Simulation summary

Mn₂As₃O₆Cl (P2/c, no. 13)
functional: r²SCAN+U+rVV10
calculated band gap: 2.9 eV

BaHgSe2 (Pmc21), element: Hg
functional: r²SCAN+rVV10, harmonic
r2SCAN rms vibrational amplitude of Hg per Cartesian direction at 298 K: 0.153 Å

AuLa₂ (Pnma, no. 62), (012)-oriented surface
functional: DFT-r2SCAN
vacuum work function: 2.7 eV

CsIn5S8 (C2/m)
functional: DFT-HSE06
calculated smallest direct band-gap energy Eg,dir: 2.45 eV
calculated energy gap including spin-orbit interaction: 2.36 eV

BeAg₂SiTe₄ (I4̄, no. 82)
functional: r²SCAN+rVV10
remark: no self-trapped carrier was found
self-trapped hole (STH) binding energy: 0.00 eV

RuPd₈Se₁₅ (R3, no. 146)
functional: r²SCAN+rVV10
volume per atom: 20 A^3/atom

HgZn2Te2S (Cmc21)
functional: derived from a search for surface states (r²SCAN+rVV10)
remark: may differ on a face or cut of like energy
semilocal Eg(surface)/Eg(bulk): 100 %

CuMg2GaS4 (I-42m)
functional: DFT-HSE06
calculated smallest direct band-gap energy Eg,dir: 2.98 eV
calculated energy gap including spin-orbit interaction: 2.97 eV
crystallographic density Dx: 3.09 g/cm3
energy above the convex hull of competing phases: 25 meV atom⁻¹

NiFe (I4₁/amd, no. 141)
functional: DFT-r2SCAN
formation energy from the elements: -0.1 eV per atom

Au₈Ag (I4/mmm, no. 139), (301)-oriented surface
functional: DFT-r2SCAN
vacuum work function: 5.1 eV

Fe3Ni13 (P-6m2), (0001) surface
functional: DFT-r2SCAN
surface energy γ: 2.1 J m-2

CrFeY₂O₆ (P2₁/c, no. 14)
functional: DFT-r2SCAN
bulk elastic modulus: 200 GPa

Zn₃Hg₈AgSe₁₂ (P1, no. 1)
functional: r²SCAN+rVV10
calculated band gap: 0.0 eV

GaPtBa (P2₁3, no. 198), (111)-oriented surface
functional: DFT-r2SCAN
surface energy γ: 0.8 J m-2

InSbSi₂Te₆ (P312, no. 149), (101̄3)-oriented surface
functional: r²SCAN+rVV10
surface energy γ: 0.2 J m-2

1T-RhTe₂ (P3̄m1, no. 164), (0001)-oriented surface
functional: RPA, on RPBE's structures
OH adsorption energy (RPA): 0.84 eV